r2SCAN meta-GGA run on Cu1 Hf2 N4 Sc1 (0001) (space group P63/mmc, no. 194) finished: ionization potential = 4.65 eV
r2SCAN meta-GGA run on In2 N1 Ti2 (space group P-3m1, no. 164) finished: volume per atom = 16.4 Å³/atom
r2SCAN meta-GGA run on bismuth orthoniobate (BiNbO4) (space group C2/c, no. 15) finished: D_calc = 7.68 g/cm³, E_coh = 5.61 eV atom⁻¹; vs experiment: BiNbO4 (phase not stated): density 7.297 g/cm³ (from XRD lattice parameters)
r2SCAN meta-GGA run on LiNi6In13 (space group I-4m2) finished: volume per atom = 19.2 Å³/atom
r2SCAN meta-GGA run on YCuSb (space group P63/mmc), (0001) surface finished: electron work function = 2.37 eV
r²SCAN+U run on calcium vanadate apatite Ca5V3O12(OH) (space group P63, no. 173) finished: D_calc = 3.22 g/cm³; vs experiment: Ca5V3O12(OH) (apatite, P63/m): density 3.204 g/cm³ (X-ray density, from lattice parameters)
HSE06 hybrid DFT run on Rb2Li2HfTe4 (space group C222) finished: computed bandgap energy = 2.43 eV
r2SCAN meta-GGA run on CoNi3GaGe3 (space group Pmn21) (remark: the magnetic order is undecided) finished: largest local moment = 0.46 Bohr magnetons, magnetisation μ0M = 0.04 T, unsigned degree of spin polarisation at EF = 14 %, energy change from FM to the most stable non-FM ordering = 0.0 meV per magnetic atom